Calculated properties

With rev-vdW-DF2, we obtain for NbWRu6Si4 (I4/mmm) (under 4 GPa) a density of states within about 0.4 eV of the Fermi level of 0.499 states/eV per atom.

Calculations on V3Mn2Co (P4/mmm) with LDA yield a density of states within about 0.4 eV of the Fermi level of 0.968 states/eV per atom, a spin polarisation near the Fermi level of 14.83 % and a largest spin moment on one atom of 0.929 μB.

Calculations on Ge2MoSiO6 (R3) with rVV10 yield a density of states within about 0.4 eV of the Fermi level of 0.321 states/eV per atom, a spin polarisation near the Fermi level of 99.38 %, a highest zone-centre vibration of the computed cell of 644.5 cm⁻¹ and a largest spin moment on one atom of 1.245 μB.

With HSE, we obtain for ZnSi (Pnma) (constrained to the MgSi lattice) a density of states within about 0.4 eV of the Fermi level of 0.231 states/eV per atom.